Calculated properties

Si adatom on bare AlN(10$\bar{1}$0)
functional: HSE06//r2SCAN+rVV10
remark: the same calculation in r2SCAN+rVV10 missed its lab check on barriers
adatom migration barrier for hopping in the most favorable direction: 0.085 eV
activation energy for surface diffusion by hopping, second-lowest-barrier direction: 2.098 eV

HF(ads) on surface-fluorinated monoclinic-phase HfO$_{2}$($\bar{1}$11) with 18.3 F per 100 Å², coverage 0.76 per nm², intact
functional: RPA+rSE@PBEsol//r2SCAN+rVV10
remark: not checked against measurements; the surface is metastable, as it has a lower form; a bond of the surface opens
adsorption energy (negative if bound): -0.74 eV

HF$_{2}$⁻-mediated W–O bond scission in the WO$_{3}$ model cluster WO$_{2}$(OH)-OWO$_{2}$OH in water, 3 further explicit waters, etchant at 1 mol/L, a path on which the metal first binds the new group
functional: LC-ωPBE-D3(BJ)/SMD//B3LYP-D4
remark: this method missed its lab check; includes the metal's uptake of water; the metal may hold too few waters; forms with a further bridge, which can be much lower, were left out
Gibbs energy change ΔG for forming the prereaction complex from the separated reactants at 25 °C: -40.7 kJ mol⁻¹
ΔG of the first intermediate (bond unbroken, new non-aqua ligand on the metal) vs. separated reactants at 25 °C: -41.3 kJ mol⁻¹
relative Gibbs energy of TS2 (W-F formation and H transfer, 25 °C, separated reactants = 0): -31.4 kJ mol⁻¹
relative free energy of the bond-intact second intermediate bearing a new non-aqua ligand on the metal (25 °C, sum of isolated reactants set to zero): -77.2 kJ mol⁻¹
Gibbs energy ΔG of the post-reactive complex relative to the reactants at infinite separation (25 °C): -40.7 kJ mol⁻¹

gaseous CH2CHCCH, 10 Pa in 100 Pa of N2
functional: unimolecular rate theory on ωB97M-V//PBE0-D3(BJ)
remark: this method missed its lab check on main-group rates; faster routes may be missing
log10 of an upper bound on the summed rates of all one-step unimolecular decomposition channels in s⁻¹ at 100 °C: -41.4
log10 of an upper bound on the summed rates of all one-step unimolecular decomposition channels in s⁻¹ at 200 °C: -29.0
log10 of an upper bound on the summed rates of all one-step unimolecular decomposition channels in s⁻¹ at 300 °C: -21.0
log10 of an upper bound on the summed rates of all one-step unimolecular decomposition channels in s⁻¹ at 400 °C: -15.3

an isolated pair of neutral N and Sb atoms, lowest electronic state found, spin-unrestricted
functional: scalar-relativistic r2SCAN
S² expectation value at an internuclear distance of 0.15 Å: 2.00
S² expectation value at an internuclear distance of 0.2 Å: 2.01
S² expectation value at an internuclear distance of 0.25 Å: 2.01
S² expectation value at an internuclear distance of 0.3 Å: 2.01
S² expectation value at an internuclear distance of 0.35 Å: 2.01
S² expectation value at an internuclear distance of 0.4 Å: 2.01

reaction Ru(Me-amd)2(CO)2* → Ru(Me-amd)(CO)2* + Me-amd* on Ru/Si-terminated CsCl-type RuSi(110), Me-amd: N,N'-dimethylacetamidinate
functional: harmonic transition-state theory on optB88-vdW//rev-vdW-DF2
remark: the same calculation in rev-vdW-DF2 missed its lab check on barriers; DFT didn't follow the whole path
log10(k$_{f}$/s⁻¹) at 200 °C: 5.4
log10(k$_{f}$/s⁻¹) at 300 °C: 6.2
log10(k$_{f}$/s⁻¹) at 400 °C: 6.8
log₁₀(k_−1/s⁻¹), reverse step, per site with θ = 1 for each reacting adsorbate, T = 300 °C: -13.4
log10 of the reactive sticking coefficient at 300 °C: -3.9

amorphous mixed oxide of indium, gallium and zinc in the atomic proportions 1:2:1, O atom (bonded to 1 In and 2 Ga; 2.60 Å from the defect) at an O vacancy holding one H (charge -1; as H on metal; the missing O was bonded to 1 In and 2 Ga; nearest metals In at 1.6 Å, Ga at 1.7 Å, Ga at 2.0 Å, Zn at 3.4 Å and In at 3.8 Å)
functional: HSE06 on r2SCAN geometries
remark: such values missed their lab check; a learned potential made the glass; metals trap two of the electrons, and in HSE06 such forms are almost never as stable as charge +1
¹⁷O quadrupolar coupling constant C_Q: 4.75 MHz

TaCl$_{3}$(ads) → TaCl$_{2}$(ads) + Cl(ads) on ε-TaN(10$\bar{1}$1) (N termination)
functional: optB88-vdW//rev-vdW-DF2
remark: the same calculation in rev-vdW-DF2 missed its lab check
transition-state energy relative to the adsorbed reactant: 0.28 eV
E$_{TS}$ relative to the gas-phase reactant: -5.42 eV